Simulation summary

| crystal | symmetry | system | method | calculated VBM–CBM gap [eV] |
|---|---|---|---|---|
| GaAl2As3 | P3m1 | on the lattice of GaAl2P3 | PBE+D3 | 1.32 |